Computed values

Calculations on the reaction Rh(CH2CHCHCH2)(Cp)* → Rh(cyclo[CCHCHCHCH])(CH2CHCHCH2)* + H* on Rh(211) precovered with 7.3 CO per nm² (supercell area of 1.78 nm²) with rev-vdW-DF2 (remark: this method missed its lab check on clean surfaces' barriers) yield a forward barrier E<sub>a</sub>,fwd, referenced to the adsorbed reactant of 1.27 eV and a transition-state energy referenced to the vapour-phase reactant of -1.84 eV.
With r2SCAN+rVV10//rev-vdW-DF2, we obtain for the dissociation of adsorbed EtCpH into adsorbed EtCp and H on Ir(100) (EtCpH: 1-ethylcyclopentadiene) (remark: the same calculation in rev-vdW-DF2 missed its lab check) a forward barrier E<sub>a</sub>,fwd, referenced to the adsorbed reactant of 0.28 eV and a transition-state energy referenced to the vapour-phase reactant of -3.29 eV.